DFT results

| crystal | symmetry | system | theory | electron affinity [eV] |
|---|---|---|---|---|
| Li3Cl2I | I4/mmm | (110) surface, 13.7 Å film | PBE0@PBE | 0.94 |
| In2Si2O7 (indium disilicate) | C2/m, monoclinic | (110) slab, 10.4-Å-thick slab | PBE+D3(BJ) | 5.15 |
| CdO (cadmium oxide) | F-43m, cubic | (110) slab, 7.2-Å-thick slab | PBE+D3 | 5.08 |
| PbWS4(001) surface | I41/a, tetragonal | 15.5-Å-thick slab | DFT (LDA) | 5.36 |